Crystal & Method & Remark & Result \\
\hline
cubic Ag$_2$MoO$_4$(111) covered by hexagonal InGaO$_3$(0001) & r2SCAN+rVV10 with HSE06 band edges & - & valence band offset ΔE$_v$ (positive if lower in the substrate) -1.76 eV; conduction band offset ΔE$_c$ (positive if lower in the substrate) -1.96 eV \\
tetragonal YB$_4$(100)/trigonal SrMg$_2$Sb$_2$(0001) junction & r2SCAN+rVV10 & - & shortest interatomic distance across the interface 2.27 angstrom; interfacial dipole 0.20 eV \\
1L-BiOCl on a NbS$_2$ electrode & r2SCAN+rVV10 with HSE06 band edges & this method failed a lab check: a barrier's change between two contacts, against spectra & p-type Schottky barrier height 1.97 eV \\
F-43m AlAs(110) on Fd-3m MgAl2O4(110) & r2SCAN+rVV10 & - & work of separation 1.59 J m-2; shortest interatomic distance across the interface 1.81 angstrom; interfacial dipole 1.59 eV \\
Rh(Au) alloy at 600 K & DFT (r2SCAN) & - & ΔG$_{seg}$ at grain boundaries -0.495 eV; E$_{seg}$,min -0.773 eV; ΔV per solute atom 3.626 Å3 \\
rhombohedral Ba$_3$As$_2$O$_8$(0001) covered by tetragonal Mg$_2$NF(001) & r2SCAN+rVV10 with HSE06 band edges & - & valence band offset ΔE$_v$ (positive if lower in the substrate) 2.58 eV; conduction band offset ΔE$_c$ (positive if lower in the substrate) -0.02 eV \\
orthorhombic BaNb$_2$O$_6$(010)/cubic LuNiSb(110) junction & r2SCAN+rVV10 & - & work of separation 1.31 J m-2; shortest interatomic distance across the interface 1.98 angstrom; interfacial dipole -0.01 eV \\
hexagonal WSe$_2$(0001) covered by rhombohedral RbHoSe$_2$(0001) & r2SCAN+rVV10 with HSE06 band edges & 4f levels left out & valence band offset ΔE$_v$ (positive if lower in the substrate) 1.05 eV; conduction band offset ΔE$_c$ (positive if lower in the substrate) 2.20 eV \\
crystalline TiZrC$_2$/amorphous ZrO$_2$ interface & r2SCAN with HSE06 band edges & a learned potential made the glass; doubtful & p-type Schottky barrier height 3.217 eV \\
Zr on diamond(111) & DFT (r2SCAN) & - & interface energy E$_{int}$ 0.40 J m-2 \\
orthorhombic BiInO$_3$(110) covered by orthorhombic Pb$_2$OClF(010) & r2SCAN+rVV10 with HSE06 band edges & - & valence band offset ΔE$_v$ (positive if lower in the substrate) -0.25 eV \\
monoclinic Cu$_6$Sn$_5$(100)/cubic NaBr(110) & r2SCAN+rVV10 with HSE06 band edges & this method failed a lab check: a barrier's change between two metals on one substrate & n-type Schottky barrier height 1.94 eV; p-type Schottky barrier height 3.39 eV \\